First-principles data

When Ca2Ag2Zn3 (space group C2/m) is calculated with r²SCAN, the real part of the relative permittivity at 633 nm is -15 and the ε2 at 633 nm is 11.
When C5H6Cl2HgI2N2 (space group P-1) is calculated with r2SCAN+rVV10, the per-atom electron population of the occupied H(1s) states is 0.6, the DOS-weighted average of E − E_VBM over occupied H 1s states is -5.53 eV, the per-atom electron population of the occupied I(5p) states is 5.6, the DOS-weighted average of E − E_VBM over occupied I 5p states is -0.78 eV, the per-atom electron population of the occupied Cl(3p) states is 5.0 and the DOS-weighted average of E − E_VBM over occupied Cl 3p states is -4.17 eV.